Calculated properties

## gamma''-Ni3Nb [I4/mmm], (100) surface, 5.5 Å film
DFT-r2SCAN results
remark: doubtful: it includes the strain energy of another functional's geometry
surface energy per unit area: 2.8 J m⁻²